First-principles data

amorphous oxide of Ga and Zn in the atomic ratio 1:5, Zn atom (bonded to 4 O; 3.22 Å from the defect) at interstitial H (charge -1; as H on metal; nearest metals Zn at 1.6 Å, Zn at 1.8 Å, Zn at 2.6 Å, Ga at 2.9 Å and Zn at 3.2 Å) | HSE06 on r²SCAN geometries (remark: such values missed their lab check; a learned potential made the glass; usually not the lowest form at this charge) | ⁶⁷Zn quadrupolar coupling constant C_Q -19.9 MHz
amorphous InGaZnO4 (cooled at 3 K/ps), Zn atom (bonded to 5 O; 3.09 Å from the defect) at interstitial H (charge -1; as a hydroxyl; nearest metals Ga at 2.6 Å, Ga at 2.6 Å, Zn at 3.1 Å, Zn at 3.1 Å and Zn at 3.2 Å) | r2SCAN meta-GGA (remark: such values missed their lab check; a learned potential made the glass; metals trap two of the electrons, and in HSE06 such forms are almost never as stable as charge +1; includes a lasting rearrangement of the glass) | ⁶⁷Zn quadrupolar coupling constant C_Q 28.3 MHz | quadrupolar asymmetry 0.33
amorphous 5:1:6 indium-gallium-zinc oxide, Zn atom (bonded to 4 O; 3.53 Å from the defect) at an O vacancy holding two H (charge +2; as one H on metal and a hydroxyl; the missing O was bonded to 2 In and 1 Ga; nearest metals Ga at 1.7 Å, In at 2.1 Å, Zn at 3.2 Å, In at 3.3 Å and Zn at 3.4 Å) | HSE06 on r²SCAN geometries (remark: such values missed their lab check; a learned potential made the glass) | ⁶⁷Zn quadrupolar coupling constant C_Q 19.2 MHz
amorphous 4:2:3 indium-gallium-zinc oxide, Zn atom (neighbours O at 1.87, 1.90, 1.96 and 2.28 Å; nearest metal Zn at 3.01 Å; 2.19 Å from the defect) at an O vacancy (charge +2; the missing O was bonded to 1 In, 1 Ga and 1 Zn; nearest metals Zn at 2.2 Å, In at 2.2 Å, Ga at 2.3 Å, Zn at 3.3 Å and In at 3.4 Å) | r2SCAN meta-GGA (remark: such values missed their lab check; a learned potential made the glass) | ⁶⁷Zn quadrupolar coupling constant C_Q 42.1 MHz | quadrupolar asymmetry 0.50